Simulation summary

We ran r2SCAN+rVV10 on P_O in quadruple perovskite LaRu4Cu3O12 (substitution level 1/24) and found that its substitution energy E_sub is 3.2 eV.
When P_N (next to 5 Ta) in tantalum molybdenum nitride Ta5MoN6 (space group P31m) (substitution level 1/18) is calculated with PBEsol, the substitution energy E_sub is 4.2 eV.